Computed values

Ca2MnIr4Ga3 (P-4m2, tetragonal)
functional: r2SCAN meta-GGA
nearest-neighbour Ir–Ga distance: 2.46 angstrom
nearest-neighbour Mn–Ir distance: 2.50 angstrom
nearest-neighbour Ca–Ga distance: 3.19 angstrom

Cs5CuO2Se (P4/mmm, tetragonal)
functional: r2SCAN+rVV10
nearest-neighbour Cu–O distance: 1.78 angstrom
nearest-neighbour Cs–O distance: 2.90 angstrom
nearest-neighbour Cs–Se distance: 3.81 angstrom

K3ScCr2Se6 (C2/m, monoclinic)
functional: r2SCAN meta-GGA
nearest-neighbour Cr–Se distance: 2.60 angstrom
nearest-neighbour Sc–Se distance: 2.71 angstrom
nearest-neighbour K–Se distance: 3.19 angstrom

Ba2Sr3InAl5 (P-6m2, hexagonal)
functional: r2SCAN meta-GGA
shortest Al–Al bond length: 2.72 angstrom
nearest-neighbour Sr–Al distance: 3.45 angstrom
nearest-neighbour Ba–Al distance: 3.48 angstrom
nearest-neighbour Sr–In distance: 3.48 angstrom

Mg3Mn3(AsO4)4 (P2_1/c, monoclinic)
functional: r2SCAN+U
nearest-neighbour As–O distance: 1.64 angstrom
nearest-neighbour Mg–O distance: 1.93 angstrom
nearest-neighbour Mn–O distance: 2.06 angstrom

FeAl2SnO6 (P1, triclinic)
functional: r2SCAN+U
nearest-neighbour Al–O distance: 1.85 angstrom
nearest-neighbour Fe–O distance: 2.02 angstrom
nearest-neighbour Sn–O distance: 2.02 angstrom

VNi6Ga (P4/mmm, tetragonal)
functional: r2SCAN meta-GGA
shortest Ni–Ni bond length: 2.46 angstrom
nearest-neighbour V–Ni distance: 2.46 angstrom
nearest-neighbour Ni–Ga distance: 2.49 angstrom

Ru2Ir (C2/m, monoclinic)
functional: r2SCAN meta-GGA
shortest Ru–Ru bond length: 2.63 angstrom
nearest-neighbour Ru–Ir distance: 2.65 angstrom